Task: estimate the rev-vdW-DF2 result for the reaction Pt(MeCp)(CH3)2* → Pt(MeCp)(CH3)* + CH3* on Si-terminated PtSi(011) (axes b < a < c) (remark: this method missed its lab check; the barrier may be far too high, as the path may not begin at the reactant's lowest pose).
Answer: activation barrier relative to the adsorbed reactant 0.80 eV

Task: estimate the DFT-HSE06 result for a Pd interstitial (Pdᵢ) in h-boron nitride (remark: a lower state may be missing; less sure for a partly filled d or f shell; a charge may not be stable; the host's gap may be too narrow; this method missed its lab check).
Answer: (2+/+) CTL above the VBM 0.08 eV and (2+/+) CTL below the CBM 5.44 eV

Q: What does ωB97X-D3(BJ) give for gaseous ZrI4⁻ (doublet, anion of: zirconium tetraiodide)?
A: The net Hirshfeld charge on the Zr atom is 0.19 e, the Hirshfeld charge on each I atom is -0.30 e, the Hirshfeld spin population on the Zr atom is 0.80 and the Hirshfeld spin population ρ_spin of each I is 0.05.

Q: What does rev-vdW-DF2//r²SCAN+rVV10 give for Hf(NMe2)4 adsorbed on Ge(100)-(2×1), with one OH and one H on each dimer, and every OH on the same side of the row (coverage 0.78 per nm², reacted: HfC8H26N4O (with H2O from the surface, on Ge and O)) (remark: not checked against measurements; other products may be lower)?
A: The reactive adsorption energy from the gas (negative if exothermic) is -2.34 eV.

Task: estimate the scalar-relativistic r²SCAN result for the isolated neutral Cu–Se diatomic system (lowest-energy electronic solution found, head-on encounter, energy as ECM) (remark: not checked against measurements).
Answer: closest-approach distance at 1 eV 1.646 Å, closest-approach distance at 3 eV 1.575 Å, closest-approach distance at 10 eV 1.428 Å, closest-approach distance at 30 eV 1.234 Å, closest-approach distance at 100 eV 0.996 Å and closest-approach distance at 300 eV 0.794 Å

Q: What does r²SCAN+rVV10 give for polar orthorhombic (Pca21) HfO2 (clamped to the polar phase's (011) plane at +3% biaxial strain, in its own lowest orientation)?
A: The effective coordination number of hafnium is 6.5, the mean bond length at Hf sites is 2.141 Å, the effective coordination number of oxygen is 3.3 and the mean bond length at O sites is 2.142 Å.

Task: estimate the PBEsol ΔSCF on r²SCAN+rVV10 geometries result for an F atom (bonded to Ti of the surface) of reacted hexafluorobutadiene (split into C4F5 (on Ti) and F (on Ti)) on bare, unpassivated (100) TiN (areal coverage of 0.86 per square nanometer) (remark: its lab check passed, but had no case like this; other products may be lower).
Answer: EB(F 1s) (EF = 0, calibrated to one experimental line) 683.87 eV

Task: estimate the DFT-r2SCAN result for Ir on Al's site in wurtzite AlN [P63mc] (in its lowest form at each charge) (remark: not checked against measurements).
Answer: Ω_rel for q = +1 with EF at the valence-band maximum 4.7 Å3, relaxation volume in charge state +1 with the Fermi level at the conduction band minimum 11.4 Å3, dE_f/dε_∥ ((001) biaxial strain, tension positive, charge state +1, EF = E_VBM) -81 meV/%, dE_f/dε for uniaxial stress ∥ [100] (ε > 0 in tension, q = +1, EF = E_VBM, min. over orientations) -49 meV/% and upper limit over orientations of the formation energy vs. tensile strain slope, uniaxial stress along [100], charge +1, Fermi energy at the valence band edge 12 meV/%